Simulation summary

- copper dialuminide (I4/mcm), C interstitial defect (C_i), most stable position, C coordination: 4 Al: r2SCAN shortest C-Al distance 1.95 Å, distance of C from the nearest ideal Al site 1.81 Å